First-principles data

bare (11-20) face of 4H-SiC, surface Si atom (bonded to 3 C, and to O of the adsorbate; level with the adsorbate-free surface's top heavy atom) beside reacted MeOH (split into CH3O (on Si) and H (on C)), coverage 0.93 per nm² by r2SCAN ΔSCF on r2SCAN+rVV10 geometries (remark: other products may be lower) -> Si 2p3/2 core-level binding energy (CLBE, from the surface's pre-adsorption vacuum level, aligned to one measured peak) 105.36 eV, ΔBE(Si 2p3/2) vs. the substrate peak -0.18 eV, initial-state term of ΔEB(Si 2p3/2) relative to the substrate line -0.54 eV, screening component of the substrate-referenced silicon 2p3/2 binding-energy shift 0.36 eV
reaction HI* → H* + I* on Al-terminated γ-TiAl(110) precovered with 7.3 I per nm², 1.37 nm² cell by rev-vdW-DF2 (remark: this method missed its lab check on clean surfaces' barriers; the surface itself rearranges; the layer rearranges into a lower form than its reference; the layer has a lower arrangement that the search missed; counts from the reactant's rearranged layer; the search may have missed a lower arrangement of the layer; may include a further rebuilding of the surface) -> transition-state energy relative to the adsorbed reactant 0.45 eV
oxidation by aqueous H2O2 of the Si–Si bond in silicon modeled as a Si(SiH3)F2–SiH3 cluster, 6 further explicit waters, etchant at 1 mol/L, multistep oxidation by PBE0-D3(BJ)/SMD//B3LYP-D4 (remark: this method missed its lab check; in ωB97M-V/SMD it lies below a neighboring minimum, so is no barrier from that side) -> ΔG_TS1 referenced to the separate reactants (Si–O bond making and H transfer, T = 25 °C) 28.1 kJ/mol
the gas-phase protolysis Rh(hfac)(CO)2 + (CH3)3CNH2 → Rh((CH3)3CNH)(CO)2 + Hhfac, Hhfac: hexafluoroacetylacetone (enol), hfac: hexafluoroacetylacetonate by PBE0-D3(BJ)//ωB97X-D3(BJ) (remark: the same calculation in ωB97M-V missed its lab check on transition metals' reaction enthalpies) -> heat of reaction ΔH at 298 K 143.1 kJ/mol